MgPTe3 (space group C2/m, No. 12)
functional: r2SCAN+rVV10
hole mass (along b): 0.47 m_e
hole mass (at 6° from a): 0.49 m_e
hole mass (at 6° from the normal to the ab plane): 2.7 m_e

TlMnRuO6 (space group P312)
functional: r²SCAN
hole mass (in the ab plane): 3.7 m_e
hole mass (along c): 6.1 m_e

Sr3Pr2UP6 (space group C2/m, No. 12)
functional: r2SCAN+rVV10
hole mass (at 3° from the normal to the bc plane): 0.78 m_e
hole mass (along b): 1.5 m_e
hole mass (at 3° from c): 1.9 m_e

Cd5SeS4 (space group R3m, No. 160)
functional: r2SCAN+rVV10
hole mass (in the ab plane): 0.70 m_e

orthorhombic CuGeO3 (space group Pmma)
functional: r2SCAN+rVV10
hole mass (along b): 1.9 m_e
hole mass (along c): 3.5 m_e
hole mass (along a): 27 m_e

C14H10BrN3 (space group Cc, No. 9)
functional: r2SCAN+rVV10
hole mass (along a): 1.7 m_e

TlAgTe (space group Pnma)
functional: r2SCAN+rVV10
hole mass (along c): 0.43 m_e
hole mass (along b): 0.66 m_e
hole mass (along a): 1.0 m_e

Y2Cr2O7 (space group C2/m)
functional: r2SCAN+U
hole mass (at 10° from the normal to the bc plane): 10 m_e
hole mass (along b): 12 m_e
hole mass (at 10° from c): 29 m_e

γ-LiFeO2
functional: r2SCAN+U
hole mass (in the ab plane): 1.6 m_e
hole mass (along c): 3.0 m_e

GdMo16O44 (space group P1, No. 1)
functional: r2SCAN+U
hole mass (along [101]): 0.73 m_e

K2Ge3Br8 (space group C2/m, No. 12)
functional: r2SCAN+rVV10
hole mass (along b): 1.9 m_e
hole mass (at 11° from a): 6.0 m_e
hole mass (at 11° from the normal to the ab plane): 7.6 m_e

LiAgAl2Te4 (space group I-4, No. 82)
functional: r2SCAN+rVV10
hole mass (in the ab plane): 0.82 m_e
hole mass (along c): 0.71 m_e

Ba8Sr3CaW4O24 (space group P-1, No. 2)
functional: r²SCAN
hole mass (at 9° from a): 3.6 m_e
hole mass (at 7° from the normal to the ab plane): 10 m_e
hole mass (at 7° from b): 12 m_e

CrH2C4PO4 (space group Cmce, No. 64)
functional: r2SCAN+rVV10
hole mass (along a): 4.5 m_e
hole mass (along c): 6.8 m_e

CsH2PO4 (space group P21)
functional: r²SCAN
hole mass (along b): 3.5 m_e
hole mass (along a): 16 m_e

LiTaO3 (space group Pnma, No. 62)
functional: r²SCAN
hole mass (along b): 1.4 m_e
hole mass (along a): 5.0 m_e
hole mass (along c): 7.9 m_e

Mg10Si3O14F4 (space group Pnnm, No. 58)
functional: r²SCAN
hole mass (along c): 40 m_e

K3PaS8 (space group I-42m, No. 121)
functional: r2SCAN+rVV10
hole mass (in the ab plane): 1.6 m_e
hole mass (along c): 1.2 m_e

CsYTe2 (space group R-3m, No. 166)
functional: r2SCAN+rVV10
hole mass (in the ab plane): 0.39 m_e
hole mass (along c): 2.8 m_e

Ba3Ga2N4 (space group C2/c, No. 15)
functional: r²SCAN
hole mass (at 15° from the normal to the bc plane): 1.1 m_e
hole mass (at 15° from c): 1.8 m_e
hole mass (along b): 5.1 m_e

Ni6OF11 (space group Amm2)
functional: r2SCAN+U
hole mass (along a): 1.1 m_e

HfTi2O6 (space group C2/m)
functional: r²SCAN
hole mass (at 5° from the normal to the ab plane): 0.93 m_e
hole mass (along b): 2.4 m_e
hole mass (at 5° from a): 2.5 m_e

RbAc2NpO6(O2) (space group P2/m, No. 10)
functional: r²SCAN
hole mass (at 18° from the normal to the bc plane): 1.9 m_e
hole mass (at 18° from c): 7.2 m_e

CoCr3P6Te2O24 (space group P1, No. 1)
functional: r2SCAN+U
hole mass (at 5° from [10−1]): 14 m_e